Calculated properties

compound; space group; case; functional; remark; result
alpha-Al2O3; R-3c; N on O's site, net spin 0 μB at charge +1 and 1 μB at charge 0; HSE06; "the spin is unsure; a lower electronic state was found; one vibration describes it poorly; from an extrapolated curve; such barriers missed their lab check, and real ones can be far lower"; classical electron capture barrier at charge +1 from the configuration coordinate diagram 0.22 eV
tungsten carbide WC; P-6m2, hexagonal; gallium diffusion via vacancies, on W's site, paired with a vacancy of W; optB86b-vdW on r2SCAN geometries; not checked against measurements; vacancy–solute binding energy, positive for attraction 0.66 eV
fluorinated wz-ZnO(10-10) (11.9 F/nm²) with adsorbed SF6; -; coverage 0.75 per nm², intact; r2SCAN+rVV10; the surface is metastable, as it has a lower form; "net QTAIM charge of the adsorbate -0.02 e; adsorbate-induced shift of the vacuum level -0.16 eV"
luzonite Ga3AlAs4; P-43m, cubic; interstitial iron (Fe_i), an ordered alloy; r2SCAN with HSE06 band edges; a lower state may be missing; "ZPL for capture of a valence-band hole (initial charge state 0) 1.09 eV; relaxation energy for hole capture in charge state 0 0.17 eV; average phonon energy for hole capture in charge state 0 26 meV; lower limit of the Huang-Rhys parameter for hole capture at q = 0 6.6; classical barrier for nonradiative hole capture in charge state 0 1.24 eV; luminescence band width at room temperature for capture of a hole by the defect with charge 0 0.23 eV"